First-principles data

- DyPdAs in Pnma: r2SCAN reflectivity (450 nm) 44 %, reflectivity (550 nm) 47 %, reflectivity (633 nm) 47 %, reflectivity (650 nm) 47 %
- RbNiPaS₃ in No. 63: r2SCAN E_hull 0.0 meV per atom, cohesive energy E_c 5.03 eV per atom, ρ 5.43 g cm⁻³, E_form (SOC) -1.591 eV per atom
- La₆Ge₂SbTe₃ in No. 12: r²SCAN+rVV10 mean Bader charge on lanthanum atoms 1.57 e, mean Bader charge on germanium atoms -1.90 e, mean Bader charge on antimony atoms -1.64 e, mean Bader charge on tellurium atoms -1.33 e
- Cu₃GaGe in No. 59: r2SCAN magnitude of the Ge quadrupole coupling constant 44.3 MHz, highest-frequency Ge NQR line 7.33 MHz
- CoMn₂SiO₄ in No. 8: HSE06 largest unsigned sphere-projected magnetic moment among manganese sites 4.04 μ_B, largest unsigned sphere-projected magnetic moment among cobalt sites 1.81 μ_B
- Zn₂SnGeN₄ in No. 82: r2SCAN elastic stiffness constant C16 -1.2 GPa
- Rb₂Li₂SeS in No. 99: HSE06 theoretical minimum direct energy gap 3.69 eV, theoretical band gap with SOC 3.54 eV
- TaNi4Ag in F-43m: r2SCAN B_0 225 GPa
- PbTe in Pm-3m: r²SCAN+rVV10 ε_2^inter(3 eV) 15, ε_2^inter(5 eV) 3.9
- β-Gd₂B₄O₉: r2SCAN atomic volume 9 Å³/atom
- La2AgAu3Ge4 in P-4m2: r2SCAN average interband contribution to Im(ε) in the 800–2500 nm range 32
- Sr₂AgO₂F₂ in No. 139: r2SCAN intraband plasma frequency 3.40 eV, Fermi-surface rms average of v_F 9.40 ×10⁵ m/s, interconnect figure of merit ρλ 39.9 ×10⁻¹⁶ Ω m², smallest principal plasma frequency 0.00 eV, Drude plasma energy (maximum over directions) 4.16 eV, electrical resistivity times electron mean free path (ρ·λ) for transport along the best axis 26.6 ×10⁻¹⁶ Ω m²